MACE-MPA-0 (machine-learned potential) predicts that MgCdSi2S6 (R3, rhombohedral) has a formation energy of -0.60 eV/atom.
PBEsol predicts that TiMo2Si2C5 (R3m, rhombohedral) (remark: without LO-TO splitting) has a maximum zone-center phonon frequency (no LO-TO splitting) of 770 cm-1.
PBEsol gives IrRh2 (Immm, orthorhombic) a dimensionless electron–phonon coupling λ_el-ph of 0.382 and a conduction-electron mean free path at room temperature of 7.658 nm.
PBEsol gives Nb6CN5 (P-3m1) a lowest zone-center optical phonon frequency (negative if imaginary) of 89.85 cm-1.